Calculated properties

GGA-PBE gives a rhombohedral Bi(11-20) slab [R-3m, No. 166] (slab thickness = 11.5 Å) (remark: doubtful) a density of states within about 0.2 eV of the Fermi level of 0.121 states/eV per atom.
GGA-PBEsol gives a Zr2Ni2In(100) slab [P4/mbm, No. 127] (slab thickness = 10.7 Å) a density of states within about 0.2 eV of the Fermi level of 0.916 states/eV per atom.
revPBE predicts that a Ni(111) slab [Fm-3m, No. 225] (slab thickness = 9.9 Å) has a density of states within about 0.2 eV of the Fermi level of 1.594 states/eV per atom, a spin polarisation near the Fermi level of -79.67 % and a largest spin moment on one atom of 0.721 μB.
PW91 gives a slab cut parallel to the (0001) plane of VSi2 (thickness ~8 Å, Nb replacing the outermost V atoms) a density of states within about 0.2 eV of the Fermi level of 0.763 states/eV per atom.
GGA-PBEsol predicts that an ordered Ba0.75Sr0.25(110) slab [Fm-3m, No. 225] (slab thickness = 13.7 Å) has a density of states within about 0.2 eV of the Fermi level of 1.401 states/eV per atom.
r²SCAN predicts that Ga2BAsSb2 [Imm2] has a density of states within about 0.2 eV of the Fermi level of 0.066 states/eV per atom.
GGA-PBEsol predicts that a (110) film of Sn (about 10 Å thick) (remark: doubtful) has a density of states within about 0.2 eV of the Fermi level of 0.619 states/eV per atom.
RPBE predicts that PtCuAl [Ima2] has a density of states within about 0.2 eV of the Fermi level of 0.234 states/eV per atom.